Co5Ni4 (I4/mmm, tetragonal) | r²SCAN | density of states within about 0.4 eV of the Fermi level 0.938 states/eV per atom | spin polarisation near the Fermi level -71.86 % | largest spin moment on one atom 1.968 μB
Hf3ZrTiSe10, antimony-on-selenium substitution (site 2 of 10) in a sheet, substituted fraction x = 1/20 | GGA-PBEsol (remark: doubtful: it relaxed to a cell whose proportions differ from the given one's by over 8%) | calculated gap between filled and empty levels 0.000 eV
Sr2ZnAl3 (Cm), (010) surface, 11.7 Å film | r2SCAN+D3(BJ) | density of states within about 0.2 eV of the Fermi level 0.562 states/eV per atom
Ba3FeO4 (R-3c, rhombohedral), neutral argon interstitial defect, supercell size: 32 atoms | MGGAC | net spin moment of the cell 16 μB | largest spin moment on one atom 3.486 μB
La3FeC3 (001) (Cmcm, orthorhombic), d_slab = 5.4 Å | GGA-PBEsol | mean distance to the nearest neighbour 2.086 Å | distance between the film's outermost nuclei 2.926 Å | shortest distance between two atoms 1.779 Å
LiP (P21/c, monoclinic), tellurium-on-phosphorus substitution (4-fold site), substituted fraction x = 1/32 | r²SCAN (remark: doubtful: the result may have an error that comes from the set-up or the analysis) | mean distance from the doped site to its 2 nearest neighbours 2.584 Å
ScBi2InO6 (R3), Pb substituting for Bi (site 2 of 2), 1 in 8 | AM05 (remark: doubtful: it includes the strain energy of another functional's geometry) | substitution energy 1.08 eV
InGaS3 (P61, hexagonal), neutral sulfur vacancy (site 1 of 3), 30-atom simulation cell, with respect to the elemental phases | HSE | formation energy 2.43 eV
Hf2Zr2TiS10 (Cm), neutral Ti-on-Zr antisite (site 2 of 2), 30-atom cell, from the pure elements | HSE06+D3(BJ) (remark: doubtful: it includes the strain energy of another functional's geometry) | formation energy 1.13 eV
Pb2CN2Cl2 (C2/m, monoclinic) | r²SCAN | lattice constant a 9.717 Å | lattice constant b 4.148 Å | lattice constant c 7.531 Å | density 5.804 g/cm³ | mean distance to the nearest neighbour 2.094 Å | β of the conventional cell 97.98 °
Sc2TiNbGe2 (P-4m2, tetragonal), yttrium-on-scandium substitution, substituted fraction x = 1/8 | HSE (remark: doubtful: it includes the strain energy of another functional's geometry) | substitution energy 0.18 eV
Ca2Co4Ge3P (P4mm, tetragonal), neutral germanium-on-phosphorus antisite, supercell size: 40 atoms | GAM | density of states within about 0.4 eV of the Fermi level 0.610 states/eV per atom | spin polarisation near the Fermi level 6.57 % | net spin moment of the cell 2.952 μB | largest spin moment on one atom 0.413 μB
SnZnSSe (R3m, rhombohedral) | DFT-LDA (remark: without LO-TO splitting) | highest zone-center phonon frequency 342 cm⁻¹
Cd6SSe5 (P31m, trigonal), neutral sulfur-on-selenium antisite (site 1 of 2), 36-atom simulation cell, with respect to the elemental phases | r²SCAN | formation energy -0.11 eV
MoFe2Pt3 (110) (P4/mmm, tetragonal), d_slab = 5.7 Å | GGA-PBEsol | net magnetic moment 1.11 μB per atom
Co2Pt4Ni3 (001) (C2/m, monoclinic), d_slab = 12.8 Å | HSE | density of states within about 0.2 eV of the Fermi level 0.334 states/eV per atom | spin polarisation near the Fermi level -23.78 % | largest spin moment on one atom 2.341 μB
Fe3PtAl4 (P4/mmm, tetragonal) | GGA-PBEsol | density of states within about 0.4 eV of the Fermi level 0.806 states/eV per atom | spin polarisation near the Fermi level -36.26 % | largest spin moment on one atom 0.566 μB
MnPdTe2 (R3m, rhombohedral), atomically thin sheet, 2 ML | r²SCAN | net magnetic moment 0.96 μB per atom
Y2Co2In (P4/mbm) | PBEsol+SOC (remark: doubtful) | largest spin moment on one atom 0.442 μB
Li2BaSiSTe3 (Cm, monoclinic) | r²SCAN | bulk modulus 29 GPa
Mo4C3Si (Pmm2, orthorhombic), neutral silicon-on-carbon antisite (site 3 of 3), supercell size: 32 atoms | HSE | density of states within about 0.4 eV of the Fermi level 0.288 states/eV per atom
Y4CoCu3 (Pmm2, orthorhombic), iron-on-copper substitution (site 3 of 3), substituted fraction x = 1/12 | GGA-PBEsol | substitution energy 0.75 eV
Mg2SiGeO6 (P1), neutral Mg vacancy (4-fold site), 30-atom cell, from the pure elements | BLYP (remark: doubtful: it includes the strain energy of another functional's geometry) | formation energy 5.79 eV
Mg2In2La2PtLi (P1, triclinic) | r²SCAN (remark: doubtful: the cell and its end members may not have kept one structure) | energy of mixing from Mg4La2PtLi and In4La2PtLi in the Amm2 structure -49.47 meV/atom